According to r2SCAN meta-GGA, a Ga DB (N_3 back-bonds) with added F near the SiO₂/GaN(1-100) interface (d_int = 0.7 Å (in GaN, from interface #2)) (remark: one site in one model; shallow levels aren't counted; a lower structure may be missing) has a stable charge from the valence band maximum to the conduction band minimum of GaN of 0.00 e.